Computed values

1. MgCdSTe(11-20) slab [R3m, no. 160], 6.5 Å film: GGA-PBEsol ionization energy 5.55 eV
2. hexagonal YH₃O₃(0001) slab, 8.7 Å film: vdW-DF3-opt1 ionization energy 5.62 eV